Computed values

According to DFT (PBEsol), an Ag2Mg3Rh(110) slab in P4/mmm (film 11.2 angstroms in thickness) has a surface energy of 1.2 J/m².
At the HISS level, the (100) surface of Na3CoO2 in P42/mnm (13.9 Å film) (remark: doubtful: it includes the strain energy of another functional's geometry) shows a surface energy of 0.5 J/m².
At the PET-OMAD-S (machine-learned potential) level, a Ga3Nb4Ta(101) slab in I4/mcm (film 4.5 angstroms in thickness) shows a surface energy of 2.1 J/m².
According to HSE12s, an Al6Cu5Ni(010) slab in Cmmm (film 18.5 angstroms in thickness) (remark: doubtful: it includes the strain energy of another functional's geometry) has a surface energy of 0.7 J/m².